amorphous GaZnO_x (Ga/Zn = 1/1), Ga atom (neighbours O at 1.82, 1.85 and 1.94 Å; H at 1.64 Å; nearest metal Ga at 2.92 Å; 1.64 Å from the defect) at an O vacancy holding one H (charge 0; as H on metal; the missing O was bonded to 2 Ga and 1 Zn; nearest metals Ga at 1.8 Å, Zn at 2.0 Å, Ga at 2.9 Å, Zn at 3.0 Å and Zn at 3.1 Å)
functional: HSE06 on r2SCAN geometries
remark: not checked against measurements; a learned potential made the glass; this method's Ga and In couplings were 30 to 70% too small in two measured radicals; the isotropic part lacks core polarization; this form is never the stable one in HSE06
isotropic ⁶⁹Ga hyperfine interaction A_iso: 111 MHz
⁶⁹Ga hyperfine tensor eigenvalue closest to zero: 105 MHz
principal ⁶⁹Ga hyperfine coupling constant of intermediate magnitude: 105 MHz
⁶⁹Ga hyperfine coupling Azz (largest-magnitude principal value): 123 MHz

a-InGaZnO4 at a low density of 5.53 g/cm³, Ga atom (neighbours O at 1.84, 1.86 and 1.91 Å; nearest metal Zn at 2.70 Å; 1.58 Å from the defect) with the most spin in its sphere at an O vacancy (charge +1; the missing O was bonded to 2 Ga and 3 Zn; nearest metals Ga at 1.6 Å, Zn at 2.3 Å, Zn at 2.4 Å, Ga at 2.4 Å and Zn at 2.4 Å)
functional: r2SCAN meta-GGA
remark: not checked against measurements; a learned potential made the glass; this method's Ga and In couplings were 30 to 70% too small in two measured radicals; the isotropic part lacks core polarization; this form is never the stable one in HSE06
isotropic ⁶⁹Ga hyperfine interaction A_iso: 1636 MHz
⁶⁹Ga hyperfine tensor eigenvalue closest to zero: 1575 MHz
principal ⁶⁹Ga hyperfine coupling constant of intermediate magnitude: 1581 MHz
⁶⁹Ga hyperfine coupling Azz (largest-magnitude principal value): 1751 MHz

amorphous Ga2O3, metal with the most spin at interstitial H (charge 0; with a neutral H atom or a hole on O)
functional: HSE06 on r2SCAN geometries
remark: not checked against measurements; a learned potential made the glass; this method's Ga and In couplings were 30 to 70% too small in two measured radicals; the isotropic part lacks core polarization; such forms are almost never the stable ones; some sites aren't minima in HSE06; some sites ionize in HSE06
isotropic ⁶⁹Ga hyperfine coupling (mean over 7 sites where that is Ga): -65.0 MHz
isotropic ⁶⁹Ga hyperfine coupling (lowest of 7 sites where that is Ga): -225 MHz
isotropic ⁶⁹Ga hyperfine coupling (highest of 7 sites where that is Ga): 133 MHz
scatter (1σ) of the isotropic ⁶⁹Ga hyperfine coupling (over 7 sites where that is Ga): 127 MHz

amorphous In-Ga-Zn-O (In:Ga:Zn = 1:2:1), Ga atom (neighbours O at 1.85, 1.91 and 1.93 Å; nearest metal Zn at 2.96 Å; 1.78 Å from the defect) with the most spin in its sphere at an O vacancy (charge +1; the missing O was bonded to 1 In and 2 Ga; nearest metals Ga at 1.8 Å, Ga at 2.3 Å, In at 3.3 Å, In at 3.3 Å and Ga at 3.5 Å)
functional: HSE06 on r2SCAN geometries
remark: not checked against measurements; a learned potential made the glass; this method's Ga and In couplings were 30 to 70% too small in two measured radicals; the isotropic part lacks core polarization; this form is never the stable one in HSE06
isotropic ⁶⁹Ga hyperfine interaction A_iso: 3687 MHz
⁶⁹Ga hyperfine tensor eigenvalue closest to zero: 3602 MHz
principal ⁶⁹Ga hyperfine coupling constant of intermediate magnitude: 3603 MHz
⁶⁹Ga hyperfine coupling Azz (largest-magnitude principal value): 3855 MHz

amorphous In-Ga-Zn oxide (In:Ga:Zn = 1:3:2), Ga atom (neighbours O at 1.83, 1.85, 1.86 and 1.92 Å; nearest metal Zn at 3.08 Å; 4.72 Å from the defect) at an O vacancy (charge +1; the missing O was bonded to 2 In and 1 Ga; nearest metals In at 1.6 Å, In at 2.3 Å, Ga at 2.8 Å, Zn at 3.3 Å and Ga at 3.4 Å)
functional: r2SCAN meta-GGA
remark: not checked against measurements; a learned potential made the glass; this method's Ga and In couplings were 30 to 70% too small in two measured radicals; the isotropic part lacks core polarization; this form is never the stable one in HSE06
isotropic ⁶⁹Ga hyperfine interaction A_iso: 45.3 MHz
⁶⁹Ga hyperfine tensor eigenvalue closest to zero: 43.4 MHz
principal ⁶⁹Ga hyperfine coupling constant of intermediate magnitude: 43.5 MHz
⁶⁹Ga hyperfine coupling Azz (largest-magnitude principal value): 48.9 MHz

amorphous GaZnO_x (Ga/Zn = 5/1), Ga atom (neighbours O at 1.82, 1.85 and 1.86 Å; H at 1.67 Å; nearest metal Ga at 3.07 Å; 1.67 Å from the defect) at an O vacancy holding one H (charge 0; as H on metal; the missing O was bonded to 3 Ga; nearest metals Ga at 1.8 Å, Ga at 1.9 Å, Ga at 2.8 Å, Ga at 2.9 Å and Zn at 3.4 Å)
functional: HSE06 on r2SCAN geometries
remark: not checked against measurements; a learned potential made the glass; the structure isn't a minimum in HSE06; this method's Ga and In couplings were 30 to 70% too small in two measured radicals; the isotropic part lacks core polarization; this form is never the stable one in HSE06
isotropic ⁶⁹Ga hyperfine interaction A_iso: 360 MHz
⁶⁹Ga hyperfine tensor eigenvalue closest to zero: 337 MHz
principal ⁶⁹Ga hyperfine coupling constant of intermediate magnitude: 338 MHz
⁶⁹Ga hyperfine coupling Azz (largest-magnitude principal value): 407 MHz

amorphous In-Ga-Zn oxide (In:Ga:Zn = 3:2:1), Ga atom (neighbours O at 1.84, 1.84 and 1.88 Å; nearest metal Ga at 3.03 Å; 1.98 Å from the defect) with the most spin in its sphere at an O vacancy (charge +1; the missing O was bonded to 2 In, 1 Ga and 1 Zn; nearest metals Ga at 2.0 Å, Zn at 2.5 Å, In at 2.7 Å, In at 3.1 Å and In at 3.6 Å)
functional: r2SCAN meta-GGA
remark: not checked against measurements; a learned potential made the glass; it may ionize in a larger cell; this method's Ga and In couplings were 30 to 70% too small in two measured radicals; the isotropic part lacks core polarization; this form is never the stable one in HSE06
isotropic ⁶⁹Ga hyperfine interaction A_iso: 1967 MHz
⁶⁹Ga hyperfine tensor eigenvalue closest to zero: 1904 MHz
principal ⁶⁹Ga hyperfine coupling constant of intermediate magnitude: 1908 MHz
⁶⁹Ga hyperfine coupling Azz (largest-magnitude principal value): 2088 MHz

amorphous In-Ga-Zn-O (In:Ga:Zn = 1:3:6), Ga atom (neighbours O at 1.84, 1.85 and 1.93 Å; nearest metal Zn at 2.97 Å; 1.85 Å from the defect) with the most spin in its sphere at an O vacancy (charge +1; the missing O was bonded to 2 Ga and 2 Zn; nearest metals Ga at 1.9 Å, Zn at 2.4 Å, Zn at 2.4 Å, Ga at 2.7 Å and Ga at 3.5 Å)
functional: LAK on r2SCAN geometries
remark: not checked against measurements; a learned potential made the glass; the isotropic part lacks core polarization; this form is never the stable one in HSE06
isotropic ⁶⁹Ga hyperfine interaction A_iso: 2627 MHz
⁶⁹Ga hyperfine tensor eigenvalue closest to zero: 2550 MHz
principal ⁶⁹Ga hyperfine coupling constant of intermediate magnitude: 2551 MHz
⁶⁹Ga hyperfine coupling Azz (largest-magnitude principal value): 2782 MHz

amorphous In-Ga-Zn-O (In:Ga:Zn = 5:1:3), Ga atom (neighbours O at 1.82, 1.83 and 1.88 Å; nearest metal Ga at 3.04 Å; 1.84 Å from the defect) with the most spin in its sphere at an O vacancy (charge +1; the missing O was bonded to 1 Ga and 2 Zn; nearest metals Ga at 1.8 Å, Zn at 2.0 Å, Zn at 2.2 Å, In at 2.9 Å and Ga at 3.4 Å)
functional: r2SCAN meta-GGA
remark: not checked against measurements; a learned potential made the glass; this method's Ga and In couplings were 30 to 70% too small in two measured radicals; the isotropic part lacks core polarization; this form is never the stable one in HSE06
isotropic ⁶⁹Ga hyperfine interaction A_iso: 903 MHz
⁶⁹Ga hyperfine tensor eigenvalue closest to zero: 852 MHz
principal ⁶⁹Ga hyperfine coupling constant of intermediate magnitude: 854 MHz
⁶⁹Ga hyperfine coupling Azz (largest-magnitude principal value): 1003 MHz

amorphous InGaO_x (In/Ga = 2/1), Ga atom (neighbours O at 1.84, 1.85, 1.90 and 2.00 Å; nearest metal In at 3.03 Å; 1.97 Å from the defect) at an O vacancy (charge +1; the missing O was bonded to 1 In and 2 Ga; nearest metals Ga at 2.0 Å, In at 2.1 Å, Ga at 2.6 Å, Ga at 2.9 Å and In at 3.6 Å)
functional: HSE06 on r2SCAN geometries
remark: not checked against measurements; a learned potential made the glass; the structure isn't a minimum in HSE06; it may ionize in a larger cell; this method's Ga and In couplings were 30 to 70% too small in two measured radicals; the isotropic part lacks core polarization; this form is never the stable one in HSE06
isotropic ⁶⁹Ga hyperfine interaction A_iso: 562 MHz
⁶⁹Ga hyperfine tensor eigenvalue closest to zero: 540 MHz
principal ⁶⁹Ga hyperfine coupling constant of intermediate magnitude: 545 MHz
⁶⁹Ga hyperfine coupling Azz (largest-magnitude principal value): 600 MHz

amorphous GaZnO_x (Ga/Zn = 1/2), Ga atom (neighbours O at 1.79, 1.82 and 1.86 Å; nearest metal Zn at 3.16 Å; 1.85 Å from the defect) with the most spin in its sphere at an O vacancy (charge +1; the missing O was bonded to 1 Ga and 2 Zn; nearest metals Ga at 1.9 Å, Zn at 2.2 Å, Zn at 2.3 Å, Zn at 3.3 Å and Zn at 3.4 Å)
functional: LAK on r2SCAN geometries
remark: not checked against measurements; a learned potential made the glass; the isotropic part lacks core polarization; this form is never the stable one in HSE06
isotropic ⁶⁹Ga hyperfine interaction A_iso: 1403 MHz
⁶⁹Ga hyperfine tensor eigenvalue closest to zero: 1339 MHz
principal ⁶⁹Ga hyperfine coupling constant of intermediate magnitude: 1340 MHz
⁶⁹Ga hyperfine coupling Azz (largest-magnitude principal value): 1530 MHz

amorphous In-Ga-Zn oxide (In:Ga:Zn = 5:1:6), Ga atom (neighbours O at 1.87, 1.89 and 1.91 Å; nearest metal Zn at 3.18 Å; 1.8 Å from the defect) with the most spin in its sphere at an O vacancy (charge +1; the missing O was bonded to 1 In, 1 Ga and 1 Zn; nearest metals Ga at 1.8 Å, Zn at 2.1 Å, In at 2.4 Å, Zn at 3.3 Å and Zn at 3.8 Å)
functional: LAK on r2SCAN geometries
remark: not checked against measurements; a learned potential made the glass; it may ionize in a larger cell; the isotropic part lacks core polarization; this form is never the stable one in HSE06
isotropic ⁶⁹Ga hyperfine interaction A_iso: 2428 MHz
⁶⁹Ga hyperfine tensor eigenvalue closest to zero: 2360 MHz
principal ⁶⁹Ga hyperfine coupling constant of intermediate magnitude: 2362 MHz
⁶⁹Ga hyperfine coupling Azz (largest-magnitude principal value): 2563 MHz

amorphous GaZnO_x (Ga/Zn = 1/5), Ga atom (neighbours O at 1.79, 1.84 and 1.85 Å; nearest metal Zn at 2.94 Å; 1.78 Å from the defect) with the most spin in its sphere at an O vacancy (charge +1; the missing O was bonded to 1 Ga and 2 Zn; nearest metals Ga at 1.8 Å, Zn at 1.9 Å, Zn at 2.0 Å, Zn at 3.2 Å and Ga at 3.2 Å)
functional: LAK on r2SCAN geometries
remark: not checked against measurements; a learned potential made the glass; the isotropic part lacks core polarization; this form is never the stable one in HSE06
isotropic ⁶⁹Ga hyperfine interaction A_iso: 513 MHz
⁶⁹Ga hyperfine tensor eigenvalue closest to zero: 467 MHz
principal ⁶⁹Ga hyperfine coupling constant of intermediate magnitude: 468 MHz
⁶⁹Ga hyperfine coupling Azz (largest-magnitude principal value): 603 MHz

amorphous In-Ga-Zn-O (In:Ga:Zn = 1:1:2), Ga atom (neighbours O at 1.84, 1.85, 1.85 and 1.89 Å; nearest metal Ga at 3.14 Å; 2.69 Å from the defect) at interstitial H (charge 0; as H on metal; nearest metals Zn at 1.7 Å, Zn at 2.3 Å, In at 2.7 Å, Ga at 2.7 Å and Zn at 3.0 Å)
functional: LAK on r2SCAN geometries
remark: a learned potential made the glass; the isotropic part lacks core polarization; this form is never the stable one in HSE06
isotropic ⁶⁹Ga hyperfine interaction A_iso: -28.7 MHz
⁶⁹Ga hyperfine tensor eigenvalue closest to zero: -27.9 MHz
principal ⁶⁹Ga hyperfine coupling constant of intermediate magnitude: -28.9 MHz
⁶⁹Ga hyperfine coupling Azz (largest-magnitude principal value): -29.2 MHz

amorphous In-Ga-Zn-O (In:Ga:Zn = 1:4:1), Ga atom (neighbours O at 1.83, 1.88, 1.89 and 1.96 Å; nearest metal Ga at 2.94 Å; 1.82 Å from the defect) at an O vacancy (charge +1; the missing O was bonded to 1 In and 2 Ga; nearest metals Ga at 1.8 Å, Ga at 1.9 Å, In at 2.2 Å, Ga at 3.0 Å and Ga at 3.2 Å)
functional: r2SCAN meta-GGA
remark: not checked against measurements; a learned potential made the glass; this method's Ga and In couplings were 30 to 70% too small in two measured radicals; the isotropic part lacks core polarization; this form is never the stable one in HSE06
isotropic ⁶⁹Ga hyperfine interaction A_iso: 318 MHz
⁶⁹Ga hyperfine tensor eigenvalue closest to zero: 299 MHz
principal ⁶⁹Ga hyperfine coupling constant of intermediate magnitude: 301 MHz
⁶⁹Ga hyperfine coupling Azz (largest-magnitude principal value): 355 MHz

amorphous Ga-Zn oxide (Ga:Zn = 2:1), Ga atom (neighbours O at 1.80, 1.82, 1.87 and 1.91 Å; nearest metal Ga at 3.20 Å; 4.25 Å from the defect) at an O vacancy (charge +1; the missing O was bonded to 2 Ga and 1 Zn; nearest metals Zn at 1.9 Å, Ga at 1.9 Å, Ga at 2.5 Å, Ga at 3.1 Å and Ga at 3.2 Å)
functional: r2SCAN meta-GGA
remark: not checked against measurements; a learned potential made the glass; this method's Ga and In couplings were 30 to 70% too small in two measured radicals; the isotropic part lacks core polarization; this form is never the stable one in HSE06
isotropic ⁶⁹Ga hyperfine interaction A_iso: 61.0 MHz
⁶⁹Ga hyperfine tensor eigenvalue closest to zero: 57.5 MHz
principal ⁶⁹Ga hyperfine coupling constant of intermediate magnitude: 57.8 MHz
⁶⁹Ga hyperfine coupling Azz (largest-magnitude principal value): 67.8 MHz

amorphous InGaO_x (In/Ga = 1/5), Ga atom (neighbours O at 1.84, 1.86, 1.86 and 1.90 Å; nearest metal Ga at 3.04 Å; 5.3 Å from the defect) at an O vacancy holding one H (charge 0; as H on metal; the missing O was bonded to 3 Ga; nearest metals Ga at 1.8 Å, Ga at 1.8 Å, Ga at 2.4 Å, Ga at 3.4 Å and Ga at 3.5 Å)
functional: LAK on r2SCAN geometries
remark: not checked against measurements; a learned potential made the glass; the isotropic part lacks core polarization; this form is never the stable one in HSE06
isotropic ⁶⁹Ga hyperfine interaction A_iso: 92.0 MHz
⁶⁹Ga hyperfine tensor eigenvalue closest to zero: 88.0 MHz
principal ⁶⁹Ga hyperfine coupling constant of intermediate magnitude: 88.0 MHz
⁶⁹Ga hyperfine coupling Azz (largest-magnitude principal value): 101 MHz

amorphous In-Ga-Zn oxide (In:Ga:Zn = 2:1:1), Ga atom (neighbours O at 1.85, 1.89, 2.01 and 2.16 Å; nearest metal In at 3.00 Å; 1.78 Å from the defect) with the most spin in its sphere at an O vacancy (charge +1; the missing O was bonded to 1 In, 1 Ga and 1 Zn; nearest metals Ga at 1.8 Å, In at 2.3 Å, Zn at 2.6 Å, Ga at 3.4 Å and Zn at 3.5 Å)
functional: r2SCAN meta-GGA
remark: not checked against measurements; a learned potential made the glass; it may ionize in a larger cell; this method's Ga and In couplings were 30 to 70% too small in two measured radicals; the isotropic part lacks core polarization; this form is never the stable one in HSE06
isotropic ⁶⁹Ga hyperfine interaction A_iso: 1801 MHz
⁶⁹Ga hyperfine tensor eigenvalue closest to zero: 1747 MHz
principal ⁶⁹Ga hyperfine coupling constant of intermediate magnitude: 1750 MHz
⁶⁹Ga hyperfine coupling Azz (largest-magnitude principal value): 1904 MHz